DFT results

Task: estimate the hybrid DFT (HSE06) result for silver lanthanum double tungstate (LaAgW2O8) (I-4) (+1.5% uniaxial strain parallel to [110]).
Answer: calculated smallest direct gap 4.742 eV, energy relative to the unstrained cell 0.704 meV/atom and uniaxial stress, positive in tension 1.174 GPa

Q: What does DSH give for BaSrNb4O12 (P2/m)?
A: The calculated smallest direct gap is 5.488 eV.
Experimentally, Ba0.5Sr0.5Nb2O6 (alloy, P4bm) has a smallest direct gap of 4.4 eV (photoelectrolysis quantum efficiency).